Calculated properties

Task: estimate the HSE result for Cu<sub>2</sub>ZnSnTe<sub>2</sub>Se<sub>2</sub> in C2.
Answer: magnetization M 0.00 μB/atom